Simulation summary

NbSeTe (P3m1)
functional: LDA
density of states within about 0.4 eV of the Fermi level: 0.757 states/eV per atom

HfZrS₂Se₂, sheet, ε_biax = +2% in plane
functional: HSE03
ionization energy: 6.4 eV

NbSe₂ (P3̄m1), keeping the NbS₂ lattice
functional: PBE+D3(BJ)
density of states within about 0.2 eV of the Fermi level: 0.489 states/eV per atom
mean Fermi velocity: 5.794 10⁵ m/s
shear modulus (Hill average): 68.43 GPa
Young's modulus (Hill average): 170.0 GPa
elastic constant C11: 219.1 GPa
elastic constant C12: 55.39 GPa

Li₃Ag₂F₅ (Immm), -0.8% equibiaxial strain in (001)
functional: r²SCAN
hole mass (harmonic mean over directions): 2.213 m_e

Ca₄Mg₇Zn (Amm2), -1% equibiaxial strain in (001)
functional: GGA-PBEsol
remark: doubtful
energy relative to the unstrained cell: 1.251 meV/atom

Na4CuPdF8 (P-1), -0.8% biaxial strain in the (100) plane
functional: r²SCAN
lattice constant a: 3.323 Å
lattice constant b: 5.702 Å
lattice constant c: 9.220 Å
density: 3.946 g/cm³
mean distance to the nearest neighbour: 2.030 Å
shortest distance from Na to its first shell of neighbours: 2.229 Å

Ni₃Au (R3̄m)
functional: r²SCAN
remark: doubtful: it includes the strain energy of another functional's geometry
formation energy: 0.2 eV/atom

Sn₃C₂Ge (P6₃mc)
functional: r²SCAN
density of states within about 0.4 eV of the Fermi level: 0.192 states/eV per atom